Calculated properties

crystal & symmetry & functional & bulk elastic modulus [GPa] \\
\hline
Zr$_6$N$_5$ & C2/m & PET-MAD-S 1.6 (machine-learned potential) & 205 \\
CoCu & P4/nmm & MACE-MPA-0 (machine-learned potential) & 142 \\
Ca$_3$Cu$_4$Ga$_4$ & I$\bar{4}$3m & MACE-MPA-0 (machine-learned potential) & 60 \\
CoNiAg14 & Cmmm & PBEsol & 126 \\
AuSn$_3$Sb & P2$_1$/c & PBEsol & 54 \\
CdZn$_4$S$_3$Se$_2$ & I$\bar{4}$m2 & Stillinger-Weber (force field) & 75 \\
Sc$_2$InN & Cmcm & PBEsol & 107 \\
La4Ni6Pt2SiGe7 & I-42m & SevenNet-0 (machine-learned potential) & 117 \\
Au$_3$Al$_3$SeS$_5$ & Cm & HISS & 88 \\
ordered TiTa$_{0.5}$Nb$_{1.5}$ & P$\bar{1}$ & PBEsol & 161 \\
Co4InO8 & F-43m & PBEsol & 162 \\
SrMg$_2$PtSi & I4mm & PET-OMat-S (machine-learned potential) & 57 \\
LaNi$_2$Ga & R$\bar{3}$m & PBEsol & 93 \\
Nb3V3C4 & Amm2 & HSE06 & 285 \\
V$_2$In & I4/mmm & HSE06 & 148 \\
rock-salt CuO & - & vdW-DF3-opt2 & 198 \\